formula & system & functional & remark & Al 2p3/2 core-level shift with respect to the substrate line [eV] & Al 2p3/2 initial-state shift vs. the substrate line [eV] \\
\hline
NH$_2$-terminated AlN(0001) with NH$_3$ replacing NH$_2$ on one in four of the top Al atoms & surface Al atom (bonded to 3 N, and to O of the adsorbate; 1.9 Å below the adsorbate-free surface's top heavy atom) beside reacted CO2 (turned into CH2NO2 (with NH2 from the slab, on Al)), at a coverage of 1.00/nm² & r2SCAN ΔSCF on r2SCAN+rVV10 geometries & its lab check passed, but had no case like this; the slab has an unscreened polarization field; the slab's own field lowers the top's lines by roughly 0.55 eV against the substrate's; other products may be lower & 0.20 & -0.01 \\